formula & space group & method & calculated minimum direct band gap [eV] \\
\hline
orthorhombic Cs$_{2}$SnSe$_{3}$ & Cmcm & hybrid DFT (HSE06) & 1.400 \\